{"compound": "Si jump around site 18 (Si-O-Si bond angles of 144° and 154°) along O-Si⁴⁺-O in Si(001)/SiO₂ interface model A", "method": "HSE06", "formation energy relative to the atom in crystalline Si [eV]": 2.92, "energy change in the hop [eV]": 1.30, "migration barrier [eV]": 2.01}
{"compound": "Ge migration along Si³⁺-O-Si⁴⁺ at the Si(001)/SiO₂ interface (model A, across site 1, Si-O-Si angle 118°)", "method": "HSE06", "formation energy relative to the atom in crystalline Si [eV]": 4.34, "energy change in the hop [eV]": 0.430, "migration barrier [eV]": 0.45}
{"compound": "arsenic jump along Si(IV)-O-Si(IV) in amorphous SiO₂ model B (across bridge 1, Si-O-Si bond angle of 114°)", "method": "HSE06 (CP2K, on relaxed structures)", "formation energy relative to the atom in crystalline Si [eV]": 2.09}
{"compound": "S hopping along Si²⁺-O-Si³⁺ at a Si(110)/SiO2 interface, model C (across 30: Si-O-Si 148°)", "method": "HSE06", "formation energy relative to the atom in crystalline Si [eV]": 1.59, "energy change in the hop [eV]": 0.02, "migration barrier [eV]": 0.37}
{"compound": "P hopping along Si³⁺-O-Si⁴⁺ at a Si(110)/SiO2 interface, model C (across 5: Si-O-Si 132°)", "method": "HSE06 (VASP, on a learned potential's structure, mesh: 2)", "formation energy relative to the atom in crystalline Si [eV]": 2.43}
{"compound": "B hopping along Si¹⁺-O-Si⁴⁺ at a thick Si(001)/SiO2 interface, model C (across 19: Si-O-Si 144°)", "method": "HSE06", "formation energy relative to the atom in crystalline Si [eV]": 2.99, "energy change in the hop [eV]": 0.490, "migration barrier [eV]": 1.40}